First-principles data

| crystal | system | theory | remark | result |
|---|---|---|---|---|
| Cu(hfac)2 adsorbed on Al-terminated θ-CuAl2(001) precovered with 1.6 CH3CH(CH2)CH3 per nm² | 1.83 nm² cell, hfac: hexafluoroacetylacetonate | rev-vdW-DF2 | the surface itself rearranges; an adsorbed state may be short-lived; it may split as it lands; the layer has a lower arrangement that the search missed | shortest bond from adsorbate Cu to surface Cu 2.39 Å; shortest bond from adsorbate Cu to surface Al 2.56 Å; shortest bond from adsorbate O to surface Al 1.76 Å; shortest bond from adsorbate C to surface Al 2.09 Å; shortest bond from adsorbate F to surface Al 2.32 Å; longest Cu-O bond length within the adsorbate 2.20 Å |
| Cu(cyclo[CCHCHCHCH])(P(CH3)3) adsorbed on Cu(111) | - | rev-vdW-DF2 | - | shortest bond from adsorbate Cu to surface Cu 2.47 Å; shortest bond from adsorbate C to surface Cu 2.07 Å; Cu-P bond length within the adsorbate 2.21 Å; longest C-P bond length within the adsorbate 1.84 Å; Cu-C bond length within the adsorbate 1.95 Å; longest C-C bond length within the adsorbate 1.46 Å |